Calculated properties

α-cristobalite SiO2(101) with 2.4 OSiMe3 and 2.4 OH per nm², C atom (in C10H10Ni; bonded to H and 2 C, and to Si of the surface) of reacted NiCp2 (turned into C11H13Ni (with CH3 from the slab, on Si)), coverage 0.61 per nm² by r2SCAN+rVV10 (remark: one of several forms of this termination; other products may be lower) -> d(C–H) 1.10 Å, shortest C-C bond distance 1.52 Å, max. C-C bond distance 1.56 Å, C–Si bond length to the surface 1.88 Å, height along the surface normal, measured from the adsorbate-free slab's topmost heavy atom -0.3 Å
β-Si3N4 (0001) facet functionalized with NH2 at 6.0/nm² and NH at 6.0/nm², C atom (in a molecule with no bond to the surface; bonded to 3 H and C; one of 3 alike) of intact adsorbed (2,4-dimethylpentadienyl)(ethylcyclopentadienyl)ruthenium, at a coverage of 0.67/nm² by r2SCAN+rVV10 -> d(C–H) 1.09 Å, d(C–C) 1.50 Å, height along the surface normal, measured from the adsorbate-free slab's topmost heavy atom 5.1 Å
fluorinated (-111) surface of monoclinic HfO2 with 18.3 F atoms per nm², C atom (bonded to 3 H and C; C-C 1.52 Å) of intact adsorbed AlEt3, at a coverage of 0.76/nm² by r2SCAN+rVV10 (remark: the surface is metastable, as it has a lower form; partly dissociated, with a bond stretched by over 18%; a bond of the surface opens) -> d(C–H) 1.09 Å, height along the surface normal, measured from the adsorbate-free slab's topmost heavy atom 1.0 Å